Task: estimate the r²SCAN result for a neutral Ti_i center in Ti4C2AsP (space group P-6m2, hexagonal) (simulation box of 32 atoms).
Answer: displacement d_max of the most displaced host atom 1.815 Å

Q: What does r2SCAN+SOC give for a (010)-oriented NbPtSi surface (space group Pnma, orthorhombic) (9.5 Å thick layer)?
A: The calculated energy gap is 0.00 eV.

Task: estimate the SCAN+rVV10 result for Sn4Hg2SeS2Te3 (space group Pm, monoclinic).
Answer: median photon energy hν for optical transitions 2.065 eV

Q: What does LAK give for a neutral Ti interstitial in Hf3TiO8 (space group P-43m) (24-atom cell, from the pure elements) (remark: doubtful: it includes the strain energy of another functional's geometry)?
A: The defect formation energy is 3.19 eV.